| Compound | System | Functional | Remark | Transition level above valence band of Si0.75Ge0.25 (+1/-1) [eV] | Transition level above valence band of Si0.75Ge0.25 (0/-1) [eV] |
|---|---|---|---|---|---|
| Si dangling bond (backed by two O and one Si) with added S near the interface of SiO2 on Si0.75Ge0.25(110) strained to Si | a-SiO₂ side of interface 1, d = 1.4 Å | HSE06 hybrid DFT | one site in one model; one charge is only metastable; a lower structure may be missing; the passivant also bonds to other atoms; this method missed its lab check | -0.11 | -0.34 |